Computed values

We ran PBE+D3(BJ) on a neutral selenium-on-tellurium antisite defect in HfSeTe (P3m1) (27 atoms per supercell) and found that its mean outward shift of the defect site's first shell of neighbours is -0.033 Å and its largest shift of a host atom is 0.037 Å.
When a nanosheet of ordered WS1.5Se0.5 (Pm) (layer number N = 1) is calculated with HSE06@PBE (remark: doubtful), the ionization potential is 5.50 eV.
We ran DFT (r2SCAN) on an AlNbO4(010) slab (Pnc2) (4.6 Å thick film) (remark: doubtful: it includes the strain energy of another functional's geometry) and found that its surface energy is 1.24 J/m².
When LiAg3 (Imm2) is calculated with DFT (PBE), the energy of formation is -0.12 eV per atom.